We ran r2SCAN on a (10-11)-oriented Ti2Ta surface (#191) (4.5 Å film) (remark: doubtful: the cells may differ in a second way, such as a distortion that only some of them made, so their differences needn't come from the stated change) and found that its shortest interatomic distance is 2.568 angstrom.

When PtNiGa (#12) is calculated with r2SCAN, the shortest interatomic distance is 2.543 angstrom.

We ran r2SCAN on TiTa2Nb6 (#12) and found that its shortest interatomic distance is 2.791 angstrom.

We ran HSE06 on InGaS2Se (#8) and found that its shortest interatomic distance is 2.323 angstrom.

When HfPd2Au6 (#12) is calculated with r2SCAN, the shortest interatomic distance is 2.820 angstrom.

We ran r2SCAN on Sc4FeBi (#15) and found that its shortest interatomic distance is 2.561 angstrom.

We ran HSE06 on Na5Cl4Br (C2/m) and found that its shortest interatomic distance is 2.794 angstrom.

We ran r2SCAN on Pt10GeSi4 (C2/m) and found that its shortest interatomic distance is 2.441 angstrom.